When Zn2HfO4 in C2/m, monoclinic is calculated with PBEsol, the K_0 is 107 GPa.

We ran PBEsol on BaCuAs in P-6m2, hexagonal and found that its K_0 is 59 GPa.

When Zr2Ni2GeSi in P4mm is calculated with MACE-MPA-0 (machine-learned potential), the K_0 is 154 GPa.

When Mo3PtSe8 in R-3, rhombohedral is calculated with MACE-MPA-0 (machine-learned potential), the K_0 is 112 GPa.